We ran r2SCAN on missing O atom with N added, near the boundary of amorphous HfO2 on amorphous InGaZn4O7 (2.7 angstroms inside the InGaZn4O7 (amorphous) from interface 1) (remark: one site in one model; includes a wider rearrangement of the stack; a lower structure may be missing; not checked against measurements) and found that its Eb(N) at constant q = +2 (vs. free N atom, Eb > 0 means bound) is 2.08 eV, its energy gain on capture of a free N atom (positive if bound), Fermi level at the a-InGaZn4O7 valence band maximum is 2.71 eV, its E_bind of N (isolated-atom reference, positive = stable against loss of the atom), EF at mid-gap of amorphous InGaZn4O7 is 2.08 eV and its E_bind of N (isolated-atom reference, positive = stable against loss of the atom), EF at the amorphous InGaZn4O7 CBM is 3.29 eV.
We ran HSE06 on missing O atom with F added, near the boundary of amorphous SiO2 on amorphous InGaZnO4 (5.6 angstroms inside the SiO2 (amorphous) from interface 1) (remark: one site in one model) and found that its net spin moment of the cell at charge +1 is 0.00 μB, its d_min of the F atom (bond to Si, q = +1) is 1.566 Å and its IAO-based partial atomic charge on F at total charge +1 is -0.53 e.
When the band of the scissor of NH2 bonded to Al (6 modes per cell) at the reacting site before the step N-H* + HfCl4 → N-HfCl3* + HCl on (10-10) face of AlN whose topmost Al atoms each carry one NH2 and whose topmost N atoms each carry one H (0.9 nm² surface cell) is calculated with PBEsol (remark: not checked against measurements; rough, from few k-points), the IR intensity per cell summed over both in-plane directions is 10 km/mol.
When wurtzite Al0.75Sc0.25N with 8.33% B on the cation sublattice (film orientation (0001), -2% biaxial strain, Al32Sc12B4N48 simulation cell, one quasi-random structure) is calculated with LDA (remark: the same calculation in r2SCAN+rVV10 missed its lab check), the electromechanical coupling coefficient k_t² is 11.7 %.